Computed values

An O atom (neighbours Ga at 1.81 Å (which has 4 O), Zn at 1.95 Å (5 O), Zn at 2.06 Å (4 O); 2.44 Å from the defect) at an O vacancy with one H 2.9 Å away (charge -1; as H on metal; the missing O was bonded to 3 Ga; the metals nearest to the vacant site are Ga at 1.6 Å, Ga at 1.6 Å, Ga at 2.1 Å, Ga at 3.4 Å and Ga at 3.4 Å) in a-Ga-Zn-O (cation ratio Ga:Zn = 5:1) was studied in r2SCAN ΔSCF (remark: not checked against measurements; a learned potential made the glass; metals trap two of the electrons; without the cell's charged background, about 0.2 eV higher per unit of positive charge), where its O 1s core-level shift (CLS) from the mean O binding energy in the pristine film equals -0.41 eV.
A struck Ga lattice atom in GaN in P6_3mc (wz structure, 4 N nearest neighbours, 192 atoms at 0 K, kick direction [-0.52 1 -0.48 0.13], angular offset 41° from a neighbour bond, impact parameter 0.5 Å relative to the Ga atom 3.2 Å along the path, one simulation with 46.9 eV kinetic energy given to the PKA) was studied in PBEsol on r2SCAN geometries (remark: not checked against measurements), where its excess energy of the relaxed damaged cell over the undamaged cell equals 14.64 eV.
A substitutional potassium impurity at the gallium site (KGa) in β-Ga2O3 in C2/m (charge +2, spin 2, on the Ga site with 4 O at a mean 1.84 Å, about C1 symmetry, nucleus: Ga with 6 O at 1.87 to 2.10 Å, 5.26 Å from the atom with the most spin) was studied in PBEsol on HSE06 geometries (remark: a lower, rearranged state exists; the ground state is unsure; the isotropic part lacks core polarization), where its A_iso(⁶⁹Ga) equals -21.3 MHz and its Ga-69 dipolar hyperfine constant A_dip (A∥ = A_iso + 2A_dip) equals 0.19 MHz.
The etch step (*Si)SiH3 + *Si-H → *Si-*Si + SiH4(g) (SiH4 leaving, with a neighbour's H; once the site has reacted with 2 H2) on Si(110) with a single hydrogen atom chemisorbed on each first-layer silicon atom (1.25 nm² slab model) was studied in rev-vdW-DF2//r2SCAN+rVV10 (remark: r2SCAN+rVV10 missed its lab check on barriers; a higher saddle may lie on the way; may include the relief of strain in an etched pit; the saddle covers only part of the step), where its reverse activation barrier with respect to the adsorbed final state equals 1.51 eV.
Within PBEsol on r2SCAN geometries, a substitutional sodium impurity at the aluminum site (NaAl) in PtAl2 in Fm-3m (remark: not checked against measurements) is found to have a solution energy of Na relative to bulk Na and bulk Al of 2.01 eV.
Within PBEsol on rescaled r2SCAN geometries, interstitial Br in Pt in Fm-3m (under 1 bar of Br2, if no compound forms) (remark: not checked against measurements; run without spin, though r2SCAN would give the crystal moments; the small cell strains the interstitial, raising its energy) is found to have a log₁₀ solubility of Br (Br/host atomic ratio) at 100 °C of -98.4, a log₁₀ solubility of Br (Br/host atomic ratio) at 400 °C of -56.8 and a log₁₀ solubility of Br (Br/host atomic ratio) at 800 °C of -37.4.
the ligand-loss step in which adsorbed Cu(CH3CH(CH3)NC(CH2)NCH(CH3)CH3) sheds its CH3CH(CH3)NC(CH2)NCH(CH3)CH3 ligand, which stays adsorbed, leaving Cu*, on η2-CuAl(001) terminated by both Al and Cu (axes b < c < a) was studied in r2SCAN+rVV10//rev-vdW-DF2 (remark: this method puts whole depositions too far uphill), where its reaction energy at infinite separation of the adsorbed species equals 0.12 eV.
A Zn atom (neighbours O at 1.95, 1.98, 1.98 and 1.98 Å; nearest metal Zn at 2.96 Å; 3.92 Å from the defect) at an O vacancy (charge +1; the missing O was bonded to 2 Ga and 1 Zn; nearest metals Ga at 1.7 Å, Ga at 1.8 Å, Zn at 2.1 Å, Zn at 3.1 Å and Ga at 3.3 Å) in amorphous Ga-Zn oxide (Ga:Zn = 2:1) was studied in HSE06 on r2SCAN geometries (remark: a learned potential made the glass; this form is never the stable one in HSE06), where its atomic s spin population ρ_s in the PAW sphere equals 0.004 electrons, its p-orbital spin population in the atom's PAW sphere equals 0.003 electrons and its net spin of d character in the atom's projector augmented-wave sphere equals 0.001 electrons.
Within optB86b-vdW on r2SCAN geometries, Cu impurity in NbSi2 in P6_222 (chemical-potential range limited by precipitation of the pure elements or by vacancies forming spontaneously, without other compounds as competing phases) (remark: the same calculation in r2SCAN missed its lab check) is found to have a Nb-rich equilibrium activation enthalpy of diffusion via V_Si, with its most stable site as the zero of energy of 2.50 eV and a Q (V_Si mechanism, equilibrium, Si-rich, from the most stable site) of 3.30 eV.
Within r2SCAN-D4/SMD//B3LYP-D4, the aqueous hydrolysis by water of the Ge-O bond in the germanium silicate cluster model GeF3-OSi(OH)3 (3 additional explicit water molecules, pure water, associative mechanism) (remark: this method missed its lab check) is found to have a ΔG(INT3, adduct) vs. separated reactants at 25 °C of -49.3 kJ mol⁻¹, a G(INT4, adduct) − G(separated reactants) at 25 °C of -32.0 kJ mol⁻¹, a relative Gibbs free energy of TS5 vs. separated reactants (Ge–O cleavage with H transfer, 25 °C) of -23.8 kJ mol⁻¹ and a G(product complex) − G(separated reactants) at 25 °C of -49.4 kJ mol⁻¹.
Within HSE06+rVV10 on r2SCAN+rVV10 geometries, isolated Nb atom on a suspended pristine 1T-SnS2 monolayer (remark: the same calculation in r2SCAN+rVV10 missed its lab check; may not be converged; a lower state that displaces an atom of the sheet isn't counted) is found to have a binding energy at the most stable site, relative to the free atom (positive = bound) of 5.67 eV.
A substitutional niobium impurity at the hafnium site neighboring the oxygen vacancy (NbHf–VO) in monoclinic HfO2 in P2_1/c (charge -3, spin 1, on the O site with 3 Hf at a mean 2.08 Å, about C1 symmetry, nucleus: Nb with 4 O at 2.10 to 2.24 Å and 1 Hf at 2.78 Å, part of the defect and with the most spin) was studied in DD-PBE0 on HSE06 geometries (remark: transition-metal guests' couplings missed their lab check; the ground state is unsure; the orbital term is left out, and may be large), where its anisotropic hyperfine constant b of ⁹³Nb (A∥ = a + 2b) equals 21.4 MHz.
Within r2SCAN+rVV10, the antipolar Pbca phase of Hf0.5Zr0.5O2 with Al and Ta substituted on 6.25% and 6.25% of the cation sites, respectively (polar-phase (001) in-plane lattice, ε_∥ = -2%, this phase in its lowest-energy epitaxial orientation, single quasirandom Hf14Zr14Al2Ta2O64 supercell) is found to have an effective coordination number around Al of 5.1, a mean bond length at Al sites of 1.953 angstrom, an effective coordination number around Hf of 6.8, a mean bond length at Hf sites of 2.134 angstrom, an effective coordination number around Zr of 6.7 and a mean bond length at Zr sites of 2.144 angstrom.
A substitutional carbon impurity at the oxygen site neighboring a substitutional chlorine impurity at the oxygen site (CO–ClO) in monoclinic ZrO2 in P2_1/c (charge -2, spin 1/2, on the O site with 4 Zr at a mean 2.21 Å and the O site with 3 Zr at a mean 2.09 Å, about C1 symmetry, nucleus: Cl with 3 Zr at 2.41 to 2.64 Å, 2 O at 2.63 to 2.69 Å and 1 C at 2.72 Å, part of the defect, 2.41 Å from the atom with the most spin) was studied in PBEsol on HSE06 geometries (remark: the isotropic part lacks core polarization; in a test radical the isotropic part was over 25% off the all-electron value), where its Fermi contact term for ³⁵Cl equals -2.17 MHz and its anisotropic ³⁵Cl hyperfine parameter b (A∥ = a + 2b) equals -0.36 MHz.
The reaction PH3(g) + CH3* → PH2* + CH4(g) (exchange with a surface group; the molecule's H atom bonds to the surface group's C atom, and the rest of the molecule stays on the surface) at a surface Ga atom on otherwise clean GaAs(111)A (2×2) (co-adsorbed H on an adjacent As, slab supercell with 1.66 nm² surface area per side) was studied in r2SCAN+rVV10 (remark: not checked against measurements), where its E_a from the adsorbed state equals 1.11 eV, its relative energy of the transition state (zero = separated reactants) equals 0.46 eV and its E_b,rev referenced to the adsorbed products equals 1.40 eV.
dissociation of the tert-butyl group from Sc(tBu)Cl2 in the gas phase, yielding ScCl2 + tBu was studied in B2GP-PLYP-D3(BJ)//ωB97X-D3(BJ) (remark: not checked against measurements), where its bond strength (BDE, 0 K) equals 2.79 eV.
Within r2SCAN+rVV10, the band of the Si-O stretch of OH bonded to Si (the lower in wavenumber of 2 such; one mode per cell) at the reacting site after the step O-SiMe3* + ZrCp(NMe2)3 → O-Zr(C5H5)(NMe2)2* + SiMe3(NMe2) (earlier: SiMe3(NMe2) binds at O-H and loses NMe2 as HNMe2) on α-cristobalite SiO2(101) with a single-silanol density of 4.9 nm⁻² (A_cell = 1.6 nm²) (remark: the product may have lower forms) is found to have an average bond length for the stretching mode of 1.634 angstrom and a Cartesian harmonic force constant k coupling the two atoms along their bond of 25.1 eV/Å².
Within r2SCAN+rVV10, Hf0.25Zr0.75O2:Si (6.25 cat%) in the monoclinic P21/c phase (zero stress, one Zr23Hf7Si2O64 special quasirandom structure (SQS)) is found to have an effective coordination number around Si of 4.0, a mean bond length at Si sites of 1.668 angstrom, an effective coordination number around Zr of 6.5, a mean bond length at Zr sites of 2.131 angstrom, an effective coordination number around Hf of 6.6 and a mean bond length at Hf sites of 2.124 angstrom.
Y on La's site in hexagonal La2O3 in P-3m1 (charge 0) was studied in DFT-r2SCAN, where its mean Bader charge per atom for 2 O atoms lying 2.2 Å from the defect center equals -1.39 e, its mean Bader charge per atom for 2 O atoms lying 2.3 Å from the defect center equals -1.38 e, its mean Bader charge per atom for 3 O atoms lying 2.7 Å from the defect center equals -1.45 e, its mean Bader charge per atom for 6 La atoms lying 3.8 Å from the defect center equals 2.08 e, its Bader charge of one O atom 3.8 Å from the defect center equals -1.36 e and its Bader charge of one La atom 3.9 Å from the defect center equals 2.08 e.
An O atom (bonded to 3 In and 1 Ga; 3.64 Å from the defect) at interstitial H (charge -1; as a hydroxyl; nearest metals In at 2.8 Å, In at 2.9 Å, Ga at 2.9 Å, In at 3.0 Å and In at 3.1 Å) in a-In-Ga-O (cation ratio In:Ga = 2:1) was studied in LAK on r2SCAN geometries (remark: such values missed their lab check; a learned potential made the glass; metals trap two of the electrons, and in HSE06 such forms are almost never as stable as charge +1; includes a lasting rearrangement of the glass), where its ¹⁷O QCC (C_Q) equals -0.92 MHz.
vacancy-compensated Ga-doped Pca2₁ Hf0.5Zr0.5O2, Ga on 12.5% of cation sites and vacancies on 3.12% of O sites (polar-phase (111) in-plane lattice, ε_∥ = -2%, this phase in its lowest-energy epitaxial orientation, single quasirandom Hf14Zr14Ga4O62 supercell) was studied in r2SCAN+rVV10 (remark: the best-oriented polar phase is strongly distorted), where its volume per cation site equals 32.80 Å³ and its mean in-plane stress (tensile positive) equals -5.5 GPa.
Within DFT-HSE06, a Si vacancy near the Si3N4/Si(001) interface (3.8 Å into the Si from interface 1, Si coordination 4) (remark: one site in one model; the defect moves or rebonds away from this site; the carrier is trapped on other atoms nearby) is found to have a total spin moment in charge state 0 of 2 μ_B, a smallest Si-Si interatomic distance across the vacant site (charge state 0) of 2.35 angstrom and a Hirshfeld spin on the main spin-bearing atom, Si, q = 0 of 0.57 μ_B.
the gas-phase SiBr(CH3)3···Al(CH3)3 adduct formed prior to ligand exchange to Si(CH3)4 and Al(CH3)2Br (multiplicity: singlet) was studied in PBE0-D3(BJ)//ωB97X-D3(BJ) (remark: not checked against measurements), where its enthalpy relative to the separated reactants at 298 K equals -37.7 kJ mol⁻¹.
An O atom (bonded to 1 In, 1 Ga and 1 Zn at 1.83 to 2.06 Å) in a-InGaZnO (In:Ga:Zn = 1:3:6) (no defects, quench #5) was studied in r2SCAN with semicore states (remark: such values missed their lab check; a learned potential made the glass), where its ¹⁷O QCC (C_Q) equals 3.39 MHz.
Within LAK on r2SCAN geometries, an O atom (bonded to 1 In, 1 Ga and 2 Zn; 2.75 Å from the defect) at interstitial H (charge -1; as H on metal; nearest metals Zn at 1.7 Å, Zn at 1.8 Å, Ga at 3.1 Å, Zn at 3.1 Å and Ga at 3.2 Å) in a-InGaZnO (In:Ga:Zn = 3:2:1) (remark: such values missed their lab check; a learned potential made the glass; usually not the lowest form at this charge) is found to have a ¹⁷O QCC (C_Q) of -2.99 MHz.
Within B3LYP-D4/C-PCM, the intermediate in aqueous HO2⁻ oxidation of the Ga-P bond in the Ga(OH)2(H2O)-PH2 GaP cluster model (3 further explicit waters, etchant at 1 mol/L, multistep oxidation; at this point: with the bond whole and no new group other than water on the metal after the oxidant has split) is found to have a r(Ga–P_leaving) of 2.391 angstrom.
Within DFT-r2SCAN, Mo on Zn's site in wurtzite ZnO in P63mc (net spin 1 μB at charge +3 and 2 μB at charge +2) (remark: from an extrapolated curve; such barriers missed their lab check, and real ones can be far lower) is found to have a classical e⁻ capture barrier (CCD curve crossing, q_initial = +3) of 0.00 eV, a nonradiative electron capture barrier in the Marcus approximation, charge state +3 before capture of 0.00 eV and a ΔE_b for h⁺ capture (Marcus), initial charge state +2 of 0.08 eV.
Within ωB97M-V/SMD//B3LYP-D4 with no outer waters, aqueous [SiO(C6H5O)(OH)2]⁻ (tetrahedral, singlet, ligand bound by 1 phenolic O; ligand, in any protonation state: phenolate) is found to have a Si partial atomic charge (IAO) of 1.86 e, an intrinsic atomic orbital charge on the phenolate ligand of -0.58 e, a mean partial charge per coordinated hydroxide in the intrinsic atomic orbital basis of -0.53 e, a net charge on the oxo O atom from IAO population analysis of -1.23 e and a q_IAO(most positive H) of 0.412 e.
Within PBEsol ΔSCF on r2SCAN+rVV10 geometries, a Sn atom (in C3H10NOSn; bonded to O, C and N, and to 2 O of the surface) of the adsorbed product of the step O-SnMe(NMe2)2* + H2O → O-SnMe(NMe2)(OH)* + HNMe2 (earlier: SnMe(NMe2)3 binds at O-H and loses NMe2 as HNMe2) on amorphous InGaZnO4 surface at a coverage of 6.9 OH per nm² (areal coverage of 0.86 per square nanometer) (remark: not checked against measurements; one small patch, and a learned potential made the glass; the surface is metastable, as it has a lower form; the product may have lower forms) is found to have a core-level Sn 3d5/2 binding-energy shift (relative to Sn bonded to 3 N and C in gaseous SnMe(NMe2)3) of 0.04 eV.
Within DFT-r2SCAN, an O atom (bonded to 2 Ga and 1 Zn; 2.70 Å from the defect) at interstitial H (charge -1; as a hydroxyl; nearest metals Zn at 2.2 Å, Zn at 2.3 Å, Ga at 2.4 Å, Ga at 2.5 Å and Zn at 2.6 Å) in amorphous Ga-Zn oxide (Ga:Zn = 1:1) (remark: such values missed their lab check; a learned potential made the glass; metals trap two of the electrons; includes a lasting rearrangement of the glass; the sign means little, as η is near 1) is found to have a ¹⁷O QCC (C_Q) of -5.17 MHz and an asymmetry parameter η of the electric field gradient tensor of 0.95.
A substitutional iron impurity at the zinc site (FeZn) in MgZnO2 in Pmc2_1 (chemically ordered alloy, elemental reservoirs (Δμ_i = 0 for all species)) was studied in r2SCAN with HSE06 band edges (remark: not checked against measurements), where its defect formation energy at mid-gap equals -0.33 eV and its energetically most favorable charge state, Fermi level halfway between VBM and CBM equals 1 e.
Within r2SCAN on HSE06 geometries, a substitutional nickel impurity at the titanium site (NiTi) in rutile TiO2 in P4_2/mnm (charge -2, spin 1, about D2h symmetry, nucleus: O with 2 Ti at 1.87 Å and 1 Ni at 2.04 Å, 2.04 Å from the atom with the most spin, mean of 2 alike) (remark: in a test radical the isotropic part was over 25% off the all-electron value) is found to have a ¹⁷O hyperfine coupling (A_xx + A_yy + A_zz)/3 of -22.8 MHz and an anisotropic part b of the ¹⁷O hyperfine interaction (A∥ = a_iso + 2b) of -2.52 MHz.